r2SCAN predicts that MgCs2H4 (space group Pnma, #62) has a hole effective mass along the a axis of 1.6 m0, a c-axis hole mass mh,c of 3.4 m0 and a b-axis hole effective mass of 8.8 m0.
r2SCAN gives LaGdCu2O2Te2 (space group P4mm) an effective hole mass parallel to the ab plane of 0.42 m0 and a c-axis hole mass mh,c of 2.2 m0.
r2SCAN+U predicts that K2MnSO4F3 (space group Pbcn, #60) has a c-axis hole mass mh,c of 2.4 m0 and a b-axis hole effective mass of 35 m0.
r2SCAN+rVV10 gives La9Sb16Br3 (space group P63/m, #176) an effective hole mass parallel to the ab plane of 5.1 m0 and a c-axis hole mass mh,c of 0.40 m0.
r2SCAN+rVV10 predicts that C18H15Cl3N2Zn (space group P-1, #2) has a hole eff. mass (4° from bc-plane normal) of 2.5 m0, an effective mass of holes at 21° to the ac-plane normal of 3.7 m0 and a hole effective mass at 13° from the c axis of 11 m0.
r2SCAN+U predicts that MnAgLiCl6 (space group P-31c, #163) has an effective hole mass parallel to the ab plane of 1.1 m0 and a c-axis hole mass mh,c of 0.80 m0.
r2SCAN gives Mo2EuRbO8 (space group P4/nnc, #126) an effective hole mass parallel to the ab plane of 5.8 m0 and a c-axis hole mass mh,c of 7.5 m0.
r2SCAN+rVV10 predicts that YbAgK2Cl6 (space group R-3m, #166) has an effective hole mass parallel to the ab plane of 0.98 m0 and a c-axis hole mass mh,c of 1.3 m0.